Computed values

With HSE06, we obtain for an O atom (bonded to 1 Si at 1.60 Å and 1 Hf at 2.04 Å with an angle of 124°; 2.7 Å from the defect's centre; 0.5 Å into the amorphous SiO2 from the SiO2/HfO2 interface nearest the channel's upper face) at interstitial O (charge -2; 3.1 Å into the amorphous SiO2 from the SiO2/HfO2 interface nearest the channel's upper face) in a stack of HfO<sub>2</sub> on SiO<sub>2</sub>/Si(001) (remark: one small model of the interface; includes a wider rearrangement of the stack; atoms move off their sites) an O IAO charge (ground state) of -0.89 e.